Calculated properties

SiO2 on Si(001) under 1.5% biaxial compression, Si atom (bonded to 3 O at 1.63 to 1.64 Å and 1 Si at 2.43 Å; 1.4 Å into the amorphous SiO2 from the interface) in a stack; PBEsol ΔSCF on HSE06 geometries (remark: atoms' shifts narrowly missed their lab check; one small model of the interface; the frozen core made Si's shifts 12% too large in test molecules; includes this model's interface dipole); ΔBE(Si 2p) vs. the mean in the Si interior 2.85 eV; ΔE_B(Si 2p, initial state) relative to the Si interior mean 1.68 eV; electronic relaxation contribution to the Si 2p BE shift from the average over interior atoms of the silicon layer 1.17 eV